Calculated properties

Formula  System  Method  Remark  Result
gas-phase reaction H2O + SiH(NH2)3 → H2 + Si(OH)(NH2)3  second reactant: a molecular model of a hydride on nitride; surface modeled: silicon nitride  PBE0-D3(BJ)//ωB97X-D3(BJ)  not checked against measurements  enthalpy of activation at 298 K (singlet pathway, from separated reactants) 110.0 kJ mol⁻¹
gas-phase intermediate on the protolysis route from RhCl(CO)2 + N2H4 to Rh(NH2NH)(CO)2 + HCl  multiplicity = 1, with the newly formed Rh-N bond, the pre-existing H-N bond and no other reacting bond  PBE0-D3(BJ)//ωB97X-D3(BJ)  not checked against measurements  enthalpy at 298 K with respect to the infinitely separated reactants -69.2 kJ mol⁻¹